Calculated properties

monoclinic HfO2 (P21/c), Zr on Hf's site next to a vacancy of O, on the O site with 3 Hf neighbours at a mean 2.08 Å, net spin 0 μB at charge +2 and 1 μB at charge +1; HISS (remark: such barriers missed their lab check, and real ones can be far lower); Marcus barrier height for electron trapping at the defect with charge +2 0.23 eV
CHF3 on am-SiO2 with a surface Si-CH3 concentration of 4.1×10¹⁴ cm⁻², coverage 0.69 × 10¹⁴ cm⁻², molecular state; r2SCAN+rVV10 (remark: one small patch, and a learned potential made the glass); slab deformation energy 0.01 eV; adsorbate distortion energy 0.00 eV; interaction energy (E_int) of the distorted fragments, adsorbate and surface -0.42 eV; nonlocal vdW term of the adsorption energy -0.21 eV; change in zero-point vibrational energy on adsorption 0.01 eV; harmonic wavenumber of the highest-frequency adsorbate mode 3142 1/cm
low-density amorphous InGaZnO4 (5.24 g/cm³), In atom (neighbours O at 2.02, 2.11, 2.14, 2.24 and 2.26 Å; nearest metal Zn at 3.11 Å; 3.12 Å from the defect) at an O vacancy holding two H (charge +1; as two H on metals; the missing O was bonded to 2 Ga and 2 Zn; nearest metals Ga at 1.8 Å, Zn at 2.1 Å, Ga at 2.7 Å, Zn at 3.0 Å and Zn at 3.6 Å); LAK on r2SCAN geometries (remark: a learned potential made the glass; the structure isn't a minimum in HSE06; the isotropic part lacks core polarization; this form is never the stable one in HSE06); isotropic hyperfine interaction with the indium-115 nucleus -41.9 MHz; principal ¹¹⁵In hyperfine coupling constant of least magnitude -40.7 MHz; second-strongest principal hyperfine coupling to the indium-115 nucleus -41.7 MHz; principal ¹¹⁵In hyperfine coupling constant of greatest magnitude -43.2 MHz
clean ruthenium (0001) surface, reaction MoO2Cl2 → MoOCl2* + O* at a full inhibitor layer of acetic acid (bound by AcOH → C2H3O2* + ½ H2; 7.6 per nm²), lateral cell area 1.57 nm², under 10 Pa of gas; transition-state theory on optB88-vdW//r2SCAN+rVV10 (remark: not checked against measurements; the adsorbed precursor is ionized, so this holds only at about one per cell; the inhibitors move aside, over an unknown barrier; with estimated vibrations); log10 k_fwd (k_fwd in s⁻¹, adsorbed reactant) at 400 °C -8.2